| formula | symmetry | case | functional | remark | result |
|---|---|---|---|---|---|
| tetragonal Pd4Ni | I4/mmm | +2% uniaxial strain along [110] | r²SCAN-L | - | DOS near EF (about ±0.2 eV) 1.274 states/eV per atom; spin polarization around the Fermi energy -44.85 %; largest on-site spin moment 0.952 μ_B |
| trigonal LaScNi2Sn2 | P-3m1 | - | OFR2 | - | DOS near EF (about ±0.2 eV) 0.454 states/eV per atom |
| tetragonal Pd4AuCu | P4/mmm | - | rev-vdW-DF2 | - | DOS near EF (about ±0.2 eV) 1.341 states/eV per atom |
| ZrW3B4 | Pmm2 | - | LAK | - | DOS near EF (about ±0.2 eV) 0.310 states/eV per atom |
| Sn2GeSi | P3m1 | - | HSE12s | - | DOS near EF (about ±0.2 eV) 0.156 states/eV per atom; mean Fermi velocity ⟨vF⟩ 4.476 10⁵ m/s |
| hexagonal LaAuAl | P-62m | on the lattice of LaNiAl | vdW-DF-cx | doubtful | DOS near EF (about ±0.2 eV) 0.379 states/eV per atom |
| cubic Sc2CdGa | Fm-3m | - | DFT-PBEsol | - | DOS near EF (about ±0.2 eV) 0.802 states/eV per atom; mean Fermi velocity ⟨vF⟩ 2.668 10⁵ m/s |
| orthorhombic MoPt3 | Pmmm | - | LDA (VWN) | - | DOS near EF (about ±0.2 eV) 0.739 states/eV per atom; mean Fermi velocity ⟨vF⟩ 5.202 10⁵ m/s |
| rhombohedral ordered Ca0.5Sr0.5F | R-3m | - | r²SCAN+rVV10 | - | DOS near EF (about ±0.2 eV) 0.425 states/eV per atom; mean Fermi velocity ⟨vF⟩ 2.311 10⁵ m/s |
| tetragonal Ti2Ru3Al | P4/mmm | +2.4% biaxial strain in the (001) plane | DFT-r2SCAN | - | DOS near EF (about ±0.2 eV) 0.448 states/eV per atom; elastic strain energy 22.20 meV per atom; mean biaxial stress (tension positive) 10.26 GPa |
| hexagonal NiTaP2 | P6_3/mmc | - | optB88-vdW | - | DOS near EF (about ±0.2 eV) 0.443 states/eV per atom |
| trigonal MgRu2ZnGa2 | P-3m1 | - | BEEF-vdW | - | DOS near EF (about ±0.2 eV) 0.498 states/eV per atom |
| tetragonal LaHf2In3 | P4/mmm | - | DFT-r2SCAN | - | DOS near EF (about ±0.2 eV) 0.637 states/eV per atom |
| rhombohedral ordered AgGa1.5Al1.5 | R32 | - | OFR2 | - | DOS near EF (about ±0.2 eV) 0.329 states/eV per atom |
| tetragonal LaCoBN | P4/nmm | - | BLYP | - | DOS near EF (about ±0.2 eV) 0.271 states/eV per atom |
| tetragonal Au2PSe4 | I-42m | on the lattice of Cu2PSe4 | r²SCAN+rVV10+SOC | - | DOS near EF (about ±0.2 eV) 0.597 states/eV per atom |
| cubic Mg6Al2N | Fm-3m | on the lattice of Mg6Ga2N | DFT-HSE06 | - | DOS near EF (about ±0.2 eV) 0.378 states/eV per atom |
| SnGe | P-6m2 | -3% uniaxial strain along [0001] | SCAN | - | DOS near EF (about ±0.2 eV) 0.046 states/eV per atom |
| tetragonal CaY2InC | P4/mmm | - | DFT (LDA) | - | DOS near EF (about ±0.2 eV) 1.030 states/eV per atom |
| hexagonal CaAuB | P-6m2 | - | r²SCAN+rVV10 | - | DOS near EF (about ±0.2 eV) 0.591 states/eV per atom |
| tetragonal TaPtCoAl | P4mm | - | DFT-r2SCAN | - | DOS near EF (about ±0.2 eV) 0.476 states/eV per atom; mean Fermi velocity ⟨vF⟩ 3.774 10⁵ m/s; intraband plasma frequency ωp (isotropic average) 4.591 eV; intraband plasma frequency ωp (E ∥ ab) 4.767 eV; ħω_p,c 4.216 eV; mean ρ0 × λ over crystal directions 13.63 10⁻¹⁶ Ω m² |
| trigonal WVS3Se | P3m1 | - | MS2 | - | DOS near EF (about ±0.2 eV) 0.219 states/eV per atom; spin polarization around the Fermi energy -65.39 %; largest on-site spin moment 0.932 μ_B |
| trigonal In2GaAs2Sb | P-3m1 | - | MN15-L | - | DOS near EF (about ±0.2 eV) 0.431 states/eV per atom |
| BaCoIn3 | Pm-3m | - | AM05 | doubtful | DOS near EF (about ±0.2 eV) 0.555 states/eV per atom |